First-principles data

an O vacancy with added N near the interface of amorphous Al2O3 on bixbyite In2O3(001), 5.2 Å into the amorphous Al2O3 from interface 1 / HSE06 (remark: one site in one model; the passivant doesn't stay bonded at the defect; includes a wider rearrangement of the stack; its depth differs with its charge; this method missed its lab check) / +5/+4 ionization level above the VBM of bixbyite In2O3 1.25 eV